Calculated properties

An O atom (bonded to 1 Ga and 2 Zn at 1.88 to 2.08 Å) in amorphous 1:1:2 indium-gallium-zinc oxide (defect-free, quenched sample 4) was studied in HSE06 on r2SCAN geometries (remark: such values missed their lab check; a learned potential made the glass), where its ¹⁷O quadrupole coupling constant (C_Q) equals 4.62 MHz.
a vacancy of Mo beside O on S's site in free-standing monolayer 2H-MoS2 was studied in r2SCAN+rVV10 + SOC (remark: such values missed their lab check), where its ε(+1/0) − Ev equals -0.11 eV, its Ec − ε(+1/0) equals 1.84 eV, its (+1/0) transition level referenced to vacuum equals -6.24 eV, its ε(0/-1) − Ev equals 0.93 eV, its Ec − ε(0/-1) equals 0.80 eV and its (0/-1) transition level referenced to vacuum equals -5.19 eV.
The reaction Mo(NMe2)4 → Mo(NMe2)3* + NMe2* (with one of the surface's OH2 pulled off it and onto the Mo in the product's settled form; Mo(NMe2)4 = tetrakis(dimethylamido)molybdenum) on a-Ta2O5 with a surface OH coverage of 4.7 per nm² (1.27 nm² cell) was studied in optB88-vdW//r2SCAN+rVV10 (remark: r2SCAN+rVV10 missed its lab check on barriers; from a constrained structure, not a true saddle; one patch of a glass that a learned potential made; the slab has a lower form), where its reaction barrier from the adsorbed state equals -0.07 eV and its ETS − E(separated reactants) equals -1.85 eV.
An O atom (bonded to 1 In, 1 Ga and 1 Zn; to 1 In, 1 Ga and 2 Zn without the defect; 3.10 Å from the defect) at an O vacancy holding one H (charge -1; as H on metal; the missing O was bonded to 1 In and 2 Zn; nearest metals Zn at 1.2 Å, In at 1.9 Å, Zn at 2.1 Å, Ga at 3.1 Å and Zn at 3.7 Å) in amorphous InGaZnO4 of low density (5.53 g/cm³) was studied in DFT-r2SCAN (remark: not checked against measurements; a learned potential made the glass; metals trap two of the electrons, and in HSE06 such forms are almost never as stable as charge +1; includes a lasting rearrangement of the glass; without the cell's charged background, about 0.2 eV higher per unit of positive charge; with the core hole its sign may differ), where its initial-state O 1s binding energy relative to the average for oxygen in the defect-free film equals -0.51 eV and its O 1s binding energy shift in the initial-state approximation, relative to the same atom without the defect equals -0.52 eV.
Interstitial P (P_i) in silicon (Si) was studied in DD-RSH-CAM (remark: a lower state may be missing; a charge may not be stable; this method missed its lab check on levels), where its ZPL (h⁺ capture at q = 0) equals 0.63 eV, its Franck-Condon shift dFC for capture of a hole by a center of charge 0 equals 0.56 eV, its avg. phonon energy (h⁺ capture at q = 0) equals 18 meV, its lower bound to the Huang-Rhys S factor for hole capture at a centre in charge state 0 equals 31.4 and its classical hole capture barrier (q = 0) equals 0.00 eV.
Within transition-state theory on rev-vdW-DF2//r2SCAN+rVV10, the reaction [C2H2N3]* + MoCl5 → Cl* + [C2H2N3]MoCl4 at a full inhibitor layer of 1,2,4-triazole (bound by triazole + NH2* → C2H2N3* + NH3; 3.4 per nm²) on amorphous Si3N4 with surface densities of 4.3 NH2 and 4.3 NH per nm² (1.16 nm² cell, gas at 10 Pa) (remark: not checked against measurements; from a constrained structure, not a true saddle; its edge-sharing tetrahedra may be unusually reactive; one patch of a glass that a learned potential made; the slab has a lower form; with estimated vibrations) is found to have an Arrhenius activation energy of the reaction from the adsorbed state at 400 °C of 2.44 eV, a common logarithm of the forward reaction rate coefficient (per second, from the adsorbed state) at 400 °C of -5.1, a decadic logarithm of the reverse reaction rate constant, k in s⁻¹, at 400 °C of 1.8 and a lg of the reactive collision probability at the surface at 400 °C of -14.1.
A C atom (bonded to H and 2 C; C-C 1.37 to 1.41 Å) of intact adsorbed pyrrole on dried amorphous SiO2, with strained, exposed Si and 1.4 free OH per nm² (coverage 0.69 per nm²) was studied in HSE06 ΔSCF on r2SCAN+rVV10 geometries (remark: not checked against measurements; one small patch, and a learned potential made the glass; the surface is metastable, as it has a lower form), where its core-level C 1s binding-energy shift (relative to C bonded to H and 2 C in gaseous pyrrole) equals 1.53 eV.
gaseous Pd(PF3) (name: (trifluorophosphine)palladium) was studied in r2SCAN-D4//ωB97X-D3(BJ) (remark: not checked against measurements), where its first vertical ionization energy equals 8.80 eV, its adiabatic ionization potential equals 8.54 eV, its EA (vertical) equals 0.73 eV, its electron affinity E(optimized neutral) − E(optimized anion) equals 0.87 eV and its vertical photodetachment energy of the anion equals 0.92 eV.